RbAu2Se2 (C2/m) by HSE06 -> computed smallest direct band-gap energy E_g,dir 2.36 eV
beta-Ga2Se3 by HSE06 -> computed smallest direct band-gap energy E_g,dir 2.15 eV [observed: band gap 1.98 eV (β, 300 K, electrical)]